DFT results

* hexagonal Co7Pd [No. 187], ε_biax = +1% in the (10-10) plane, all other strains zero: MACE-MPA-0 (machine-learned potential) strain energy per atom 3.113 meV/atom, mean in-plane stress σ_∥ (positive = tensile) 4.211 GPa
* monoclinic Pb4Bi4Se5Te5 [No. 6], ε_biax = +2.4% in the (001) plane, all other strains zero: rev-vdW-DF2 strain energy per atom 9.612 meV/atom, mean in-plane stress σ_∥ (positive = tensile) 2.030 GPa
* C40 CrSi2 [P6222], -1% uniaxial strain along [0001]: DFT-PBEsol strain energy per atom 1.492 meV/atom, tension-positive uniaxial stress -4.075 GPa
* La2NiGa10 [I4/mmm], +1% biaxial strain in the (100) plane: DFT (r2SCAN) (remark: doubtful) strain energy per atom 0.952 meV/atom